Simulation summary

Q: What does HISS give for a Si dangling bond (backed by two Si and one O) with added O near the interface of SiO2 on Si0.75Ge0.25(001) strained to Si (0.8 Å into the Si0.75Ge0.25 from interface 2) (remark: one site in one model; one charge is only metastable; a lower structure may be missing; the passivant also bonds to other atoms; the same calculation in HSE06 missed its lab check)?
A: The transition level above valence band of Si0.75Ge0.25 (+1/0) is -0.06 eV.